1. amorphous Si₃N₄ with 4.3×10¹⁴ cm⁻² NH₂ and 4.3×10¹⁴ cm⁻² NH, reaction N-H* + MoO2Cl2 → N-MoO2Cl* + HCl at a full inhibitor layer of methanesulfonic acid (bound by MeSO3H + NH2* → CH3SO3* + NH3; 3.4 per nm²), less one molecule per cell,, A = 1.16 nm², P = 10 Pa: transition-state theory on ωB97M-V//r2SCAN+rVV10 (remark: not checked against measurements; its edge-sharing tetrahedra may be unusually reactive; one patch of a glass that a learned potential made; the slab has a lower form; with estimated vibrations) log10 of the site-normalised net rate (s⁻¹) at 250 °C, parallel reactions not considered -7.0, log10 of the site-normalised net rate (s⁻¹) at 400 °C, parallel reactions not considered -5.7, log10 of the site-normalised net rate (s⁻¹) at 550 °C, parallel reactions not considered -4.8
2. bare (110) face of molybdenum, reaction MoCl5 → MoCl4* + Cl* at a full inhibitor layer of ethanethiol (bound by EtSH → C2H5S* + ½ H2; 5.9 per nm²), A = 1.54 nm², P = 10 Pa: transition-state theory on optB88-vdW//r2SCAN+rVV10 (remark: not checked against measurements; each molecule is taken to wait as the bound ion; from a constrained structure, not a true saddle; the adsorbed precursor is ionized, so this holds only at about one per cell; the inhibitors move aside, over an unknown barrier; the product can fall back, so it assumes a further step that takes 1 s; the top may be a constrained point on the way into the layer; with estimated vibrations) log10 of the site-normalised net rate (s⁻¹) at 250 °C, parallel reactions not considered -9.9, log10 of the site-normalised net rate (s⁻¹) at 400 °C, parallel reactions not considered -8.0, log10 of the site-normalised net rate (s⁻¹) at 550 °C, parallel reactions not considered -6.8
3. bare (110) face of tungsten, reaction Ru(tmm)(CO)3 → Ru(tmm)(CO)2* + CO* (Ru(tmm)(CO)3 = tricarbonyl(trimethylenemethane)ruthenium) at a full inhibitor layer of pyridine (bound by pyridine → C5H4N* + ½ H2; 4.7 per nm²), less one molecule per cell,, A = 1.48 nm², P = 10 Pa: transition-state theory on rev-vdW-DF2//r2SCAN+rVV10 (remark: not checked against measurements; from a constrained structure, not a true saddle; the final products' energy is unknown; with estimated vibrations) log10 of the site-normalised net rate (s⁻¹) at 150 °C, parallel reactions not considered -18.1, log10 of the site-normalised net rate (s⁻¹) at 250 °C, parallel reactions not considered -15.3, log10 of the site-normalised net rate (s⁻¹) at 350 °C, parallel reactions not considered -13.3
4. H/Si₀.₅Ge₀.₅(100)-(2×1) (two H per dimer, one on each atom), reaction Ge-H* + SiH2Cl2 → Ge-SiH2Cl* + HCl, A = 1.22 nm², P = 10 Pa: transition-state theory on HSE06-D3(BJ)//r2SCAN+rVV10 (remark: r2SCAN+rVV10 missed its lab check on sticking probabilities; one random arrangement of the alloy; with estimated vibrations) log10 of the site-normalised net rate (s⁻¹) at 150 °C, parallel reactions not considered -14.6, log10 of the site-normalised net rate (s⁻¹) at 250 °C, parallel reactions not considered -11.7, log10 of the site-normalised net rate (s⁻¹) at 350 °C, parallel reactions not considered -9.7, log10 of the site-normalised net rate (s⁻¹) at 450 °C, parallel reactions not considered -8.2
5. amorphous HfO₂ surface with an OH density of 6.7 nm⁻², reaction O-[C3H9Si]* + MoCl5 → O-MoCl4* + [C3H9Si]Cl at a full inhibitor layer of (dimethylamino)trimethylsilane (bound by SiMe3(NMe2) + H* → SiC3H9* + C2H7N; 2.5 per nm²), less one molecule per cell,, A = 1.19 nm², P = 10 Pa: transition-state theory on optB88-vdW//r2SCAN+rVV10 (remark: not checked against measurements; one patch of a glass that a learned potential made; other bonds change too; with estimated vibrations) log10 of the site-normalised net rate (s⁻¹) at 250 °C, parallel reactions not considered -8.9, log10 of the site-normalised net rate (s⁻¹) at 400 °C, parallel reactions not considered -4.2, log10 of the site-normalised net rate (s⁻¹) at 550 °C, parallel reactions not considered -3.4
6. bare Ru(0001), reaction C7H5O* + H2O → benzaldehyde + OH* at a full inhibitor layer of benzaldehyde (bound by benzaldehyde → C7H5O* + ½ H2; 2.5 per nm²), 1.57 nm² cell, gas at 10 Pa: transition-state theory on rev-vdW-DF2//r2SCAN+rVV10 (remark: r2SCAN+rVV10 missed its lab check on layers' densities and losses; includes a rearrangement of the surface; the loss may only thin the layer; with estimated vibrations) log10 of the site-normalised net rate (s⁻¹) at 150 °C, parallel reactions not considered -21.4, log10 of the site-normalised net rate (s⁻¹) at 250 °C, parallel reactions not considered -15.9, log10 of the site-normalised net rate (s⁻¹) at 350 °C, parallel reactions not considered -12.1, log10 of the site-normalised net rate (s⁻¹) at 450 °C, parallel reactions not considered -9.4
7. amorphous SiO₂ surface with an OH density of 4.1 nm⁻², reaction O-H* + Si2H6 → O-SiH3* + SiH4, A = 1.45 nm², P = 10 Pa: transition-state theory on r2SCAN+rVV10 (remark: this method missed its lab check on sticking probabilities; a higher saddle may lie on the way; an unconfirmed saddle; one patch of a glass that a learned potential made; the slab has a lower form; with estimated vibrations) log10 of the site-normalised net rate (s⁻¹) at 150 °C, parallel reactions not considered -15.6, log10 of the site-normalised net rate (s⁻¹) at 250 °C, parallel reactions not considered -12.6, log10 of the site-normalised net rate (s⁻¹) at 350 °C, parallel reactions not considered -10.5, log10 of the site-normalised net rate (s⁻¹) at 450 °C, parallel reactions not considered -9.0
8. pristine (100) surface of TiN, reaction MoCl5 → MoCl4* + Cl* at a full inhibitor layer of hexanethiol (bound by HexSH → C6H13S* + ½ H2; 5.6 per nm²), A = 1.78 nm², P = 10 Pa: transition-state theory on rev-vdW-DF2//r2SCAN+rVV10 (remark: not checked against measurements; from a constrained structure, not a true saddle; its electronic state is in doubt; other bonds change too; the adsorbed precursor is ionized, so this holds only at about one per cell; the inhibitors move aside, over an unknown barrier; the product can fall back, so it assumes a further step that takes 1 s; the top may be a constrained point on the way into the layer; with estimated vibrations) log10 of the site-normalised net rate (s⁻¹) at 250 °C, parallel reactions not considered -27.0, log10 of the site-normalised net rate (s⁻¹) at 400 °C, parallel reactions not considered -21.2, log10 of the site-normalised net rate (s⁻¹) at 550 °C, parallel reactions not considered -18.1
9. Si(110) covered by a monolayer of hydrogen (one atom bound to each uppermost Si), reaction Si-H* + GeH4 → Si-GeH3* + H2, A = 1.25 nm², P = 10 Pa: transition-state theory on r2SCAN+rVV10 (remark: this method missed its lab check on sticking probabilities; an upper limit) log10 of the site-normalised net rate (s⁻¹) at 150 °C, parallel reactions not considered -24.6, log10 of the site-normalised net rate (s⁻¹) at 250 °C, parallel reactions not considered -19.4, log10 of the site-normalised net rate (s⁻¹) at 350 °C, parallel reactions not considered -15.9, log10 of the site-normalised net rate (s⁻¹) at 450 °C, parallel reactions not considered -13.4
10. amorphous Al₂O₃ surface with an OH density of 7.2 nm⁻², reaction C4H11OSi* + H* → C4H12OSi at a full inhibitor layer of butylsilane (bound by SiH3(nBu) + H* → SiC4H11* + H2; 2.7 per nm²), 1.11 nm² surface unit cell: transition-state theory on r2SCAN+rVV10 (remark: this method missed its lab check on layers' densities and losses; one patch of a glass that a learned potential made; the loss may only thin the layer; the reference surface relaxed to a lower form; the slab has a lower form) log10 of the site-normalised net rate (s⁻¹) at 150 °C, parallel reactions not considered -0.1, log10 of the site-normalised net rate (s⁻¹) at 250 °C, parallel reactions not considered 3.6, log10 of the site-normalised net rate (s⁻¹) at 350 °C, parallel reactions not considered 6.1, log10 of the site-normalised net rate (s⁻¹) at 450 °C, parallel reactions not considered 7.9
11. bare (111) face of copper, reaction Hf(NEtMe)4 → C12H31HfN4* + H* (by C-H scission; Hf(NEtMe)4 = tetrakis(ethylmethylamido)hafnium) at a full inhibitor layer of 3-hexyne (bound by hexyne → C6H9* + ½ H2; 2.7 per nm²), less one molecule per cell,, A = 1.48 nm², P = 10 Pa: transition-state theory on rev-vdW-DF2//r2SCAN+rVV10 (remark: not checked against measurements; a product has no bond to the surface, and might desorb; assumes that the H is carried off; the inhibitors move aside, over an unknown barrier; with estimated vibrations) log10 of the site-normalised net rate (s⁻¹) at 150 °C, parallel reactions not considered -7.7, log10 of the site-normalised net rate (s⁻¹) at 250 °C, parallel reactions not considered -7.1, log10 of the site-normalised net rate (s⁻¹) at 350 °C, parallel reactions not considered -6.6
12. amorphous Si2N2O with 1.7 NH2, 3.4 OH and 3.4 NH per nm², reaction SiCl4 → SiCl3* + Cl*, 1.18 nm² cell, gas at 10 Pa: transition-state theory on rev-vdW-DF2//r2SCAN+rVV10 (remark: this method missed its lab check on sticking probabilities; its edge-sharing tetrahedra may be unusually reactive; one patch of a glass that a learned potential made; the product can fall back, so it assumes a further step that takes 1 s; the slab has a lower form; with estimated vibrations) log10 of the site-normalised net rate (s⁻¹) at 150 °C, parallel reactions not considered -3.5, log10 of the site-normalised net rate (s⁻¹) at 250 °C, parallel reactions not considered -3.1, log10 of the site-normalised net rate (s⁻¹) at 350 °C, parallel reactions not considered -4.4, log10 of the site-normalised net rate (s⁻¹) at 450 °C, parallel reactions not considered -5.7
13. Cu₂O(100) with a bridging OH density of 5.6 nm⁻², as a model of the native oxide on Cu, reaction HfCp(NMe2)3 → Hf(C5H5)(NMe2)2* + NMe2* (with further changes of bonds; HfCp(NMe2)3 = (cyclopentadienyl)tris(dimethylamido)hafnium), A = 1.43 nm², P = 10 Pa: transition-state theory on optB88-vdW//r2SCAN+rVV10 (remark: r2SCAN+rVV10 missed its lab check on sticking probabilities; a lower path may exist; other bonds change too; the product can fall back, so it assumes a further step that takes 1 s; with estimated vibrations) log10 of the site-normalised net rate (s⁻¹) at 150 °C, parallel reactions not considered 1.6, log10 of the site-normalised net rate (s⁻¹) at 250 °C, parallel reactions not considered 0.5, log10 of the site-normalised net rate (s⁻¹) at 350 °C, parallel reactions not considered -0.9, log10 of the site-normalised net rate (s⁻¹) at 450 °C, parallel reactions not considered -3.0
14. amorphous TiO₂ surface with an OH density of 4.1 nm⁻², reaction O-H* + RuCpEt(CO)2 → O-Ru(C5H5)(CO)2* + C2H6 (RuCpEt(CO)2 = dicarbonyl(cyclopentadienyl)(ethyl)ruthenium), A = 1.46 nm², P = 10 Pa: transition-state theory on HSE06-D3(BJ)//r2SCAN+rVV10 (remark: r2SCAN+rVV10 missed its lab check on sticking probabilities; one patch of a glass that a learned potential made) log10 of the site-normalised net rate (s⁻¹) at 150 °C, parallel reactions not considered -0.9, log10 of the site-normalised net rate (s⁻¹) at 250 °C, parallel reactions not considered -1.0, log10 of the site-normalised net rate (s⁻¹) at 350 °C, parallel reactions not considered -1.0, log10 of the site-normalised net rate (s⁻¹) at 450 °C, parallel reactions not considered -1.1
15. (0001) surface of wurtzite CoO bearing 5.7 bridging OH groups per square nanometre, representing cobalt native oxide, reaction pyridine → C5H4N* + H* (by C-H scission), A = 1.40 nm², P = 10 Pa: transition-state theory on rev-vdW-DF2//r2SCAN+rVV10 (remark: this method missed its lab check on sticking probabilities; a by-product's leaving isn't counted; a lower path may exist; includes a rearrangement of the surface; other bonds change too; the product can fall back, so it assumes a further step that takes 1 s; this method nearly closes the oxide's gap) log10 of the site-normalised net rate (s⁻¹) at 150 °C, parallel reactions not considered -3.6, log10 of the site-normalised net rate (s⁻¹) at 250 °C, parallel reactions not considered -5.3, log10 of the site-normalised net rate (s⁻¹) at 350 °C, parallel reactions not considered -6.5, log10 of the site-normalised net rate (s⁻¹) at 450 °C, parallel reactions not considered -7.4